compound; symmetry; system; theory; lowest of the three local vibrational mode energies of F (host atoms fixed) [meV]; second-lowest of the three local vibrational mode energies of F (host atoms fixed) [meV]; highest F vibrational frequency ħω in the rigid-lattice approximation [meV]
hexagonal Ru; P6_3/mmc, hexagonal; vacancy-trapped fluorine, F next to 3 Ru; DFT (r2SCAN); 30; 30; 37